Simulation summary

[DFT-LDA] LiNbS3 (R-3), (11-20) surface, 9.2 Å film (remark: doubtful: it includes the strain energy of another functional's geometry): surface energy γ = 0.54 J/m2
[GGA-PBEsol] CdO (Fm-3m), (001) surface, 16.5 Å film: surface energy γ = 0.68 J/m2 [measured: CdO (Fm-3m): mean surface energy 0.5 J/m² (rough surface enthalpy from heat of dissolution of powder, heat of solution calorimetry)]
[PET-OMat-S (machine-learned potential)] orthorhombic MoFeAs2(100) surface (Pmn21, No. 31), 10.0 Å film: surface energy γ = 1.34 J/m2
[MACE-MPA-0 (machine-learned potential)] trigonal CrNbHfN3(11-20) surface (P3m1, No. 156), 9.5 Å film: surface energy γ = 2.02 J/m2
[r²SCAN] BaNi2As2 (C2/m), (001) surface, 3.9 Å film (remark: doubtful: it includes the strain energy of another functional's geometry): surface energy γ = 0.69 J/m2
[PET-OMAD-S (machine-learned potential)] tetragonal AuPt(110) surface (P4/mmm, No. 123), 12.1 Å film: surface energy γ = 1.64 J/m2
[SevenNet-l3i5 (machine-learned potential)] B1 YAs(001) surface, 5.7 Å film: surface energy γ = 0.64 J/m2
[WC] HfCoNiSi2 (C2/m), (010) surface, 5.5 Å film (remark: doubtful: it includes the strain energy of another functional's geometry): surface energy γ = 2.75 J/m2
[GGA-PBE] monoclinic Nb6C5 (C2/m), (110) surface, 13.6 Å film: surface energy γ = 2.68 J/m2
[RPBE] orthorhombic VMnO4(100) surface (Cmmm, No. 65), 6.3 Å film: surface energy γ = 0.39 J/m2
[vdW-DF-cx] wurtzite InN(11-20) surface, 7.1 Å film (remark: doubtful: it includes the strain energy of another functional's geometry): surface energy γ = 1.55 J/m2
[GGA-PBEsol] orthorhombic CoIr2(100) surface (Immm, No. 71), 4.0 Å film: surface energy γ = 3.18 J/m2
[PBE+D3(BJ)] zinc-blende GaAs (F-43m), (110) surface, 18.4 Å film (remark: doubtful: it includes the strain energy of another functional's geometry): surface energy γ = 0.84 J/m2 [measured: surface energy 0.86 J/m² (zinc-blende, (110) face)]
[GGA-PBE] orthorhombic MoW2Si6(001) surface (C222, No. 21), 6.6 Å film (remark: doubtful: it includes the strain energy of another functional's geometry): surface energy γ = 2.11 J/m2
[EAM (force field)] tetragonal CuAgTi4(110) surface (P4/mmm, No. 123), 6.2 Å film: surface energy γ = 1.37 J/m2
[WC] Pd (Fm-3m), (111) surface, 17.9 Å film (remark: doubtful: it includes the strain energy of another functional's geometry): surface energy γ = 1.62 J/m2 [measured: Pd (fcc, Fm-3m): mean surface energy 2.1 J/m²]
[vdW-DF-cx] rhombohedral In5P4Sb(11-20) surface (R3m, No. 160), 6.4 Å film (remark: doubtful: it includes the strain energy of another functional's geometry): surface energy γ = 0.70 J/m2
[SCAN] rhombohedral LaNaO2(11-20) surface (R-3m, No. 166), 5.4 Å film (remark: doubtful: it includes the strain energy of another functional's geometry): surface energy γ = 1.28 J/m2
[GGA-PBEsol] monoclinic FeAs4(001) surface (C2/c, No. 15), 20.7 Å film (remark: doubtful): surface energy γ = 0.70 J/m2
[GGA-PBE] monoclinic MoW2SiGe5(001) surface (C2, No. 5), 6.7 Å film (remark: doubtful: it includes the strain energy of another functional's geometry): surface energy γ = 1.36 J/m2
[GGA-PBE] monoclinic MoWSi4(100) surface (C2/m, No. 12), 12.2 Å film: surface energy γ = 2.31 J/m2
[r²SCAN] monoclinic Cu3In2ScO6(010) surface (C2/m, No. 12), 9.8 Å film: surface energy γ = 1.06 J/m2
[SevenNet-l3i5 (machine-learned potential)] wurtzite CuCl(11-20) surface, 7.4 Å film: surface energy γ = 0.00 J/m2
[GGA-PBE] trigonal Nb2C(11-20) surface (P-3m1, No. 164), 4.7 Å film: surface energy γ = 2.95 J/m2